* t-Hf0.5Zr0.5O2 (space group P42/nmc) co-doped with 6.25% La and 3.12% Ge on cation sites plus 1.56% compensating V_O per O site, relaxed lattice parameters and positions (zero stress), one Zr15Hf14La2GeO63 SQS, no configurational averaging: DFT (r2SCAN) (remark: not checked against measurements) mean electronic dielectric constant 4.84
* polar orthorhombic (Pca21) Hf0.5Zr0.5O2 with Ga on 18.8% of the cation sites and compensating vacancies on 4.69% of the O sites, stress-free, one quasi-random Hf13Zr13Ga6O61 cell: DFT (r2SCAN) (remark: not checked against measurements) mean electronic dielectric constant 4.66
* tetragonal polymorph of ZrO2 (P42/nmc) with 3.12% of its cation sites taken by Ca and 3.12% by Mo, relaxed lattice parameters and positions (zero stress), one Zr30CaMoO64 SQS, no configurational averaging: r²SCAN+rVV10 (remark: not checked against measurements) mean electronic dielectric constant 5.11
* cation–anion codoped Pca2₁ Hf0.5Zr0.5O2 (Ga on 6.25% of cation sites, F on 3.12% of anion sites), relaxed lattice parameters and positions (zero stress), one Hf15Zr15Ga2O62F2 SQS, no configurational averaging: DFT (PBEsol) (remark: not checked against measurements) mean electronic dielectric constant 5.21